| crystal | symmetry | case | method | remark | result |
|---|---|---|---|---|---|
| amorphous InGaZnO4 (cooled at 270 K/ps) | - | In atom (bonded to 5 O at 2.03 to 2.29 Å), defect-free, quenched sample 3 | r2SCAN with semicore states | such values missed their lab check, which had only other elements; a learned potential made the glass | ¹¹⁵In NMR quadrupolar coupling parameter C_Q -236 MHz |
| zinc-blende Ge₀.₅Si₀.₅ | - | Er dopant on a Si site | DD-RSH-CAM | - | d_min(Er–Ge), q = +1 2.70 angstrom; off-centre displacement of the Er atom at charge +1 1.09 angstrom; d_min(Er–Ge), q = 0 2.70 angstrom; off-centre displacement of the Er atom at charge 0 1.06 angstrom; d_min(Er–Ge), q = -1 2.76 angstrom; off-centre displacement of the Er atom at charge -1 1.08 angstrom |
| amorphous In-Ga-Zn oxide (In:Ga:Zn = 1:1:4) | - | O atom (bonded to 3 In and 1 Zn; 3.75 Å from the defect) at interstitial H (charge -1; as a hydroxyl; nearest metals Ga at 2.5 Å, In at 2.5 Å, In at 2.6 Å, In at 2.7 Å and Zn at 2.8 Å) | HSE06 on r2SCAN geometries | such values missed their lab check; a learned potential made the glass; it may ionize in a larger cell; metals trap two of the electrons, and in HSE06 such forms are almost never as stable as charge +1; includes a lasting rearrangement of the glass | C_Q(¹⁷O) -2.15 MHz |
| the reaction Ru(CH2CHCH2)* + O* → Ru(CH2CHCH)* + OH* on Ru(0001) | - | - | optB88-vdW//rev-vdW-DF2 | this method puts whole depositions too far uphill | ΔE_rxn (species adsorbed separately) 0.65 eV |
| Si–N scission by H2O (aq, H₃PO₄-assisted) at corner Si(OH)-NH of cage Si₄(NH)₆ (Si3N4 cluster model, H at other corners) | - | extra explicit waters: 3, etchant: 1 M, mechanism: associative | ωB97M-V/C-PCM//B3LYP-D4 | this method missed its lab check; in ωB97M-V/SMD it lies below a neighboring minimum, so is no barrier from that side | ΔG(TS6, Si–N cleavage) vs. separated reactants at 25 °C -7.5 kJ/mol |
| Hf-doped wurtzite GaN with Hf on 12.5% of cation sites and charge-compensating vacancies on 4.17% of cation sites | - | zero external stress, random alloy modelled by one Ga₄₀Hf₆N₄₈ SQS | r2SCAN+rVV10 | this method missed its lab check | in-plane optical dielectric constant (perpendicular to c) 5.59; high-frequency relative permittivity ε∞ along c 5.75 |
| amorphous Ga-Zn oxide (Ga:Zn = 1:2) | - | O atom (bonded to 2 Ga and 1 Zn; 3.39 Å from the defect) at interstitial H (charge -1; as H on metal; nearest metals Zn at 1.6 Å, Zn at 1.8 Å, Zn at 2.8 Å, Zn at 3.2 Å and Ga at 3.3 Å) | HSE06 on r2SCAN geometries | such values missed their lab check; a learned potential made the glass; usually not the lowest form at this charge; includes a lasting rearrangement of the glass | C_Q(¹⁷O) 4.61 MHz |
| amorphous SiO2 with 4.1 OH per nm² | - | reaction O-[C6H15Si]* + HfCl4 → O-HfCl3* + [C6H15Si]Cl at a full inhibitor layer of butyl(dimethylamino)dimethylsilane (bound by SiMe2(nBu)(NMe2) + H* → SiC6H15* + C2H7N; 2.1 per nm²), 1.45 nm² cell, gas at 10 Pa | transition-state theory on optB88-vdW//r2SCAN+rVV10 | not checked against measurements; one patch of a glass that a learned potential made; the slab has a lower form; with estimated vibrations | log10 of the surface reaction rate constant relative to the adsorbed state, k in s⁻¹, T = 250 °C -7.4 |
| tungsten carbide | P-6m2, no. 187 | self-supporting film (orientation (10-10), thickness 0.51 nm), 4 atomic planes, top and bottom surfaces differ, upper one terminated by C | PBEsol on rescaled r2SCAN geometries | this method missed its lab check on elements' work functions | average work function of the top and bottom surfaces 5.39 eV |
| amorphous Al2O3 on amorphous InGaZnO4 | - | O atom (bonded to 1 Ga at 1.92 Å, 1 Zn at 2.10 Å and 2 In at 2.15 to 2.29 Å; 6.9 Å into the amorphous InGaZnO4 from the interface) in a stack | r2SCAN ΔSCF on HSE06 geometries | atoms' shifts narrowly missed their lab check; one small model of the interface | O 1s binding energy shift relative to the average inside the amorphous InGaZnO₄ -0.06 eV |
| silicon | - | Hf in an interstitial position, most stable geometry for each charge state | DFT-HSE06 | the spin is unsure | thermodynamic transition level ε(+1/0) relative to the valence band maximum at a hydrostatic volumetric strain of -1.5% 0.846 eV; thermodynamic transition level ε(+1/0) relative to the valence band maximum at a hydrostatic volumetric strain of +1.5% 0.897 eV; charge transition level ε(+1/0) relative to the VBM at -2% biaxial strain in the (001) plane, most favorable defect orientation 0.684 eV; charge transition level ε(+1/0) relative to the VBM at +2% biaxial strain in the (001) plane, most favorable defect orientation 0.672 eV; CTL (+1/0) from the valence band edge at -1% strain, [110] uniaxial loading, most favourable orientation 0.779 eV; CTL (+1/0) from the valence band edge at +1% strain, [110] uniaxial loading, most favourable orientation 0.833 eV |
| β-Ga2O3 (C2/m) with Zr on 8.33% of the Ga sites (3.2×10²¹ cm⁻³) | - | periodic array of neutral dopants, site beside 6 O, at the undoped r2SCAN lattice, no spin-orbit coupling | HSE06 on r2SCAN geometries | not checked against measurements | shift of the valence band maximum on doping, referenced to the host atomic cores -0.147 eV; spectral weight retained by the valence band edge 92 %; Zr contribution to the valence band maximum 0.2 %; change in CBM energy due to doping, with the host atom cores as reference -0.136 eV; band-unfolding weight of the CBM state 91 %; Zr-projected weight of the conduction-band edge 2.1 % |
| pristine (100) facet of Cu | - | ordered monolayer of the alkyne C10H18 (R-C≡CH → RCC* + ½ H2, R = octyl), packing density 3.94 molecules/nm², 1 per supercell | r2SCAN+rVV10 on rev-vdW-DF2 geometries | this kind of calculation missed its lab check; such changes were mostly too negative | overlayer-induced change in work function ΔW -1.59 eV |
| elementary step Ti(N(CH₃)₂)Cl₂* → TiCl₂* + N(CH₃)₂* over N–Ti-terminated TiN(100) | - | - | optB88-vdW//rev-vdW-DF2 | the same calculation in rev-vdW-DF2 missed its lab check | barrier height from the adsorbed reactant to the transition state 1.60 eV |
| (001)-oriented CoSi–N–CoSi sandwich with B20-structure leads and 7.8 interlayer atoms per nm² | - | from bottom to top, no twist between close-packed directions | LDA + Landauer transport | the same calculation in r2SCAN missed its lab check on sharp joins of pure metals; an idealized interface; sensitive to the cell, as the crystal has few channels; may not be converged; its magnetic state is unsure; a lower structure may exist | RA of the spin-up channel alone 76.1 fΩ m²; specific resistance of the spin-down channel 76.2 fΩ m² |
| aluminum nitride | - | complex of a Ti dopant on an Al site and a C dopant on a N site, most stable geometry for each charge state | DFT-HSE06 | not checked against measurements | ΔE_form at ε_vol = -1.5% (hydrostatic), q = +1, EF at VBM 116 meV; ΔE_form at ε_vol = +1.5% (hydrostatic), q = +1, EF at VBM -112 meV; strain-induced shift in formation energy under -2% in-plane biaxial strain on (001), q = +1, EF = E_VBM 249 meV; strain-induced shift in formation energy under +2% in-plane biaxial strain on (001), q = +1, EF = E_VBM -236 meV; formation energy at -1% strain under [100] uniaxial stress relative to the unstrained crystal, charge state +1, energetically most favourable orientation, Fermi level at the valence band maximum 38 meV; formation energy at +1% strain under [100] uniaxial stress relative to the unstrained crystal, charge state +1, energetically most favourable orientation, Fermi level at the valence band maximum -41 meV |